crystal; theory; E_rel (start = 0) [eV]
Si: the Si(001) surface with 1 C, 1 Ge and 1 H added, structure 01dade; PBEsol; -0.33